Calculated properties

| formula | symmetry | theory | E_f [eV atom⁻¹] |
|---|---|---|---|
| Cs2HfF6 | Fm-3m | SevenNet-0 (machine-learned potential) | -3.4 |